Calculated properties

With TASK on r2SCAN+rVV10 geometries, we obtain for the TiN/Al0.67Sc0.33N/TiN stack in short circuit ((0001)-oriented wurtzite film, Ti-terminated (111) electrodes) (8 cation planes thick, ordered alloy with zigzag chains of the rarer cation, rock-salt TiN strained to fit the film, abrupt single-domain model, with Ru in place of the metal of the electrode's first plane at its top interface, at the top electrode) (remark: the same calculation in r2SCAN+rVV10 missed its lab check; the electrode is strained by up to 5.6%; an electrode reconstructed; includes any change in the interface's bonding) a change in the electron barrier on polarization switching (pointing away from the electrode minus toward it) of -0.05 eV.

With spin-polarized r2SCAN+rVV10 on geometries relaxed without spin, we obtain for a zero-bias junction of FE ZrO2(001) (Pca2_1) with Ti-terminated TiN(111) on both sides (8 cation planes thick, rock-salt TiN strained to fit the film, abrupt single-domain model, polarization counted from cubic fluorite, with 1 O added for each outermost cation at its top interface, at the bottom electrode) (remark: the same calculation in r2SCAN+rVV10 missed its lab check; includes any change in the interface's bonding) a change in the electron barrier on polarization switching (pointing away from the electrode minus toward it) of 0.41 eV.

Calculations on a zero-bias junction of FE Hf0.5Zr0.5O2(001) (Pca2_1) with N-terminated TiN(111) on both sides (8 cation planes thick, ordered alloy, rock-salt TiN strained to fit the film, abrupt single-domain model, polarization counted from cubic fluorite, with 1/2 O added and 1/2 H added for each outermost cation at its top interface, at the top electrode) with TASK on r2SCAN+rVV10 geometries (remark: the same calculation in r2SCAN+rVV10 missed its lab check; an electrode reconstructed; includes any change in the interface's bonding) yield a change in the electron barrier on polarization switching (pointing away from the electrode minus toward it) of 0.96 eV.

Calculations on a short-circuited Mo(110)/Hf0.5Zr0.5O2(001)/Mo(110) capacitor with a polar Pca2_1 film (8 cation planes thick, ordered alloy, at +2% biaxial strain, bcc Mo strained to fit the film, abrupt single-domain model, polarization counted from cubic fluorite) with TASK on r2SCAN+rVV10 geometries (remark: the same calculation in r2SCAN+rVV10 missed its lab check; includes any change in the interface's bonding) yield a change in the electron barrier on polarization switching (pointing away from the electrode minus toward it) of -0.13 eV.